Simulation summary

| formula | space group | theory | formation energy from the elements [eV atom⁻¹] |
|---|---|---|---|
| Ba2CuZnO4 | P4/mmm | DFT (r2SCAN) | -1.98 |
| Ti5BSb3 | P63/mcm | DFT (r2SCAN) | -0.67 |
| AcPdBr | P-3m1 | r²SCAN+rVV10 | -1.46 |
| BaAg2Al | R-3m | DFT (r2SCAN) | -0.26 |
| SrMo2Ge2C | P4/mmm | DFT (r2SCAN) | -0.28 |
| MgZr2Mn | P4/mmm | DFT (r2SCAN) | -0.01 |
| K2AgPbCl5 | Cmc21 | r²SCAN+rVV10 | -1.65 |
| La6Ru2Ir | C2/m | DFT (r2SCAN) | -0.34 |
| C7H5CdN3S2 | P21/c | r²SCAN+rVV10 | 0.01 |
| ZnFeF5 | P-1 | r²SCAN+U | -2.57 |
| Ce3Pa2PuP6 | C2/m | DFT (r2SCAN) | -1.62 |
| Ta4GeC2Sb | P-6m2 | DFT (r2SCAN) | -0.43 |